Computed values

When an InGaSb2(100) [zincblende (110)]/Si(110) stack is calculated with r²SCAN+rVV10, the interface separation energy is 1.59 J m⁻², the minimum interfacial distance is 2.39 Å and the interface dipole barrier is -0.603 eV.